{"formula": "GeSb4STe6", "sg": "P-3m1", "xc": "LDA", "remark": "doubtful: the gap is so narrow that the bands may be inverted", "hole mass (harmonic mean over directions) [m_e]": 0.110}
{"formula": "MgBeZn4Te6", "sg": "P3m1, no. 156", "xc": "PBEsol", "hole mass (harmonic mean over directions) [m_e]": 0.263, "shear modulus (Hill average) [GPa]": 22.00, "Young's modulus (Hill average) [GPa]": 57.34, "elastic constant C11 [GPa]": 82.11, "elastic constant C12 [GPa]": 32.87}